DFT results

PbS (Cmcm), Na_Pb by the study of a defect in HSE06 (with r2SCAN+rVV10's lattice and size correction) => defect's donor level by HSE06, below the conduction-band bottom 1.37 eV, defect's acceptor level by HSE06, above the valence-band top 0.29 eV, defect's deepest level by HSE06, from the nearer band edge 0.29 eV
InSbSe3 (Pnma), Cr on In's site by the study of a defect in HSE06 (in r2SCAN's lattice) => defect's donor level by HSE06, below the conduction-band bottom 1.64 eV, defect's deepest level by HSE06, from the nearer band edge 0.08 eV
1T-HfSe2 (P-3m1), interstitial Hf by a hydrogen-like model (on r2SCAN+rVV10's band mass) (remark: a hydrogen-like estimate) => defect's donor level by HSE06, below the conduction-band bottom 0.01 eV
MoS2 (P63/mmc), F on S's site by the study of a defect in HSE06 (with r2SCAN+rVV10's lattice and size correction) => defect's donor level by HSE06, below the conduction-band bottom 0.89 eV, defect's acceptor level by HSE06, above the valence-band top 1.41 eV, defect's deepest level by HSE06, from the nearer band edge 0.55 eV
Bi3O2S3 (I4/mmm), Mg_i by the study of a defect in HSE06 (with r2SCAN+rVV10's lattice and size correction) => defect's donor level by HSE06, below the conduction-band bottom 0.15 eV, defect's deepest level by HSE06, from the nearer band edge 0.32 eV
ordered In0.5Al0.5N (Pna2_1), C_i by the study of a defect in HSE06 (with r2SCAN's lattice and size correction) => defect's donor level by HSE06, below the conduction-band bottom 0.04 eV, defect's deepest level by HSE06, from the nearer band edge 1.14 eV
X2 phase Y2SiO5, Bi_Si by the study of a defect in HSE06 (with r2SCAN's lattice and size correction) => defect's donor level by HSE06, below the conduction-band bottom 4.18 eV, defect's acceptor level by HSE06, above the valence-band top 2.79 eV, defect's deepest level by HSE06, from the nearer band edge 2.79 eV
Zn2SnSiAs4 (I-4), As_Sn by the study of a defect in HSE06 (with r2SCAN's lattice and size correction) => defect's donor level by HSE06, below the conduction-band bottom 0.53 eV, defect's acceptor level by HSE06, above the valence-band top 1.24 eV, defect's deepest level by HSE06, from the nearer band edge 0.53 eV
3C-SiC (F-43m), Mn on Si's site by the study of a defect in HSE06 (with r2SCAN's lattice and size correction) => defect's donor level by HSE06, below the conduction-band bottom 1.07 eV, defect's acceptor level by HSE06, above the valence-band top 1.64 eV, defect's deepest level by HSE06, from the nearer band edge 1.07 eV
Be2Ge2As3P (C2), Bi_Be by a hydrogen-like model (on r2SCAN's band mass) (remark: a hydrogen-like estimate) => defect's donor level by HSE06, below the conduction-band bottom 0.04 eV
rutile SnO2 (P4_2/mnm), Cl_O by a hydrogen-like model (on r2SCAN's band mass) (remark: a hydrogen-like estimate) => defect's donor level by HSE06, below the conduction-band bottom 0.02 eV, defect's deepest level by HSE06, from the nearer band edge 0.02 eV
ordered InSb0.75As0.25 (P-43m), In_i by a hydrogen-like model (on r2SCAN+rVV10's band mass) (remark: a hydrogen-like estimate) => defect's donor level by HSE06, below the conduction-band bottom 0.00 eV, defect's deepest level by HSE06, from the nearer band edge 0.00 eV